First-principles data

## Mg-Cd-In compound Mg6CdIn in P-6m2
PET-OMat-S (machine-learned potential) results
formation energy referenced to the P63/mmc phases of Mg3Cd and Mg3In: 4.133 meV/atom